Formula & Symmetry & System & Functional & Remark & Mean atomic volume [Å3/atom] \\
\hline
ZrSSe & P3m1, No. 156 & at 1.5 gigapascals & rev-vdW-DF2 & - & 23 \\
ZnCd$_2$S$_2$Te & Imm2, No. 44 & - & Stillinger-Weber (force field) & - & 26 \\
Hf2GeAs3 & P-4m2 & - & HISS & - & 18 \\
ordered ZnS$_{0.5}$Se$_{0.5}$ & R3m, No. 160 & (0001) biaxial strain, ε = -1% & Stillinger-Weber (force field) & - & 21 \\
NbPdAl & I4mm & - & PBEsol & - & 15 \\
Nb-Rh-Pt-Cu compound NbRhPtCu & I-4m2, No. 119 & - & r2SCAN & - & 14 \\
Ca-Sc-Au compound CaSc$_2$Au$_3$ & P4/mmm, No. 123 & - & HSE06 & - & 21 \\
BaMgIn3 & I-4m2 & - & PBEsol+D3(BJ) & - & 27 \\
rhombohedral AuCsBr6 & R-3 & - & r2SCAN & - & 34 \\
Ga-Sn compound GaSn & C2/m, No. 12 & - & HSE06 & doubtful: it relaxed to a cell whose proportions differ from the given one's by over 8% & 24 \\
In2Sc2AlN5 & R3m & - & PBEsol & - & 11 \\
lithium indium bismuth iodide (LiIn$_2$BiI$_6$) & R3, No. 146 & - & HSE06 & - & 47 \\